reaction IrF₆* + Si* → IrF₅* + SiF* on the Ir(100) surface / rev-vdW-DF2 (remark: this method missed its lab check; the path may rise further; only an estimate, as no saddle converged) / ETS − EIS, with the reactants adsorbed separately as the initial state: 0.10 eV
conversion of adsorbed Rh(chd) plus adsorbed O into adsorbed Rh(cyclo[CH₂CHCHCHCHCH]) plus adsorbed OH on rhodium (100), chd: 1,3-cyclohexadiene / r2SCAN+rVV10//rev-vdW-DF2 (remark: the same calculation in rev-vdW-DF2 missed its lab check; a lower path, on which other bonds change too, may exist) / ETS − EIS, with the reactants adsorbed separately as the initial state: 1.08 eV
the reaction MoCp(CO)2(NO)* + H* → Mo(CO)2(NO)* + CpH* on Mo(111) / r2SCAN+rVV10//rev-vdW-DF2 (remark: the same calculation in rev-vdW-DF2 missed its lab check; an adsorbate's ring lies on the surface, and has nearly left its metal; the saddle is only one stage's, and another may be higher; DFT didn't follow the whole path) / ETS − EIS, with the reactants adsorbed separately as the initial state: 1.56 eV
reaction Ru(cymene)(chd)* + O* → Ru(cyclo[CH2CHCHCHCHCH])(cymene)* + OH* on Ru(0001) precovered with 5.0 O per nm², 1.59 nm² cell, chd: 1,3-cyclohexadiene, cymene: p-cymene / r2SCAN+rVV10//rev-vdW-DF2 (remark: the same calculation in rev-vdW-DF2 missed its lab check on clean surfaces' barriers) / ETS − EIS, with the reactants adsorbed separately as the initial state: 1.35 eV